Computed values

crystal	symmetry	functional	lowest optical phonon at the zone centre (negative if imaginary) [cm⁻¹]
KInS3	Cmc21	PBEsol	-39.79